DFT results

* δ-potassium hexafluoroaluminate, started as Fm-3m: MS2 calculated band gap Eg 6.9 eV
* hexagonal TiSiC₂ (P6₃mc): vdW-DF2 calculated band gap Eg 1.2 eV